Calculated properties

When the (101) surface of Cs$_3$Ta(O$_2$)$_4$ [No. 121] is calculated with DFT (r2SCAN), the ionization potential (IP) is 3.67 eV.
When Tl on Ge's site in Ge4SiSe6 [Cc] is calculated with the study of a defect (r2SCAN+rVV10, against HSE06's band edges), the defect formation energy at mid-gap under the most favorable growth conditions is -0.63 eV.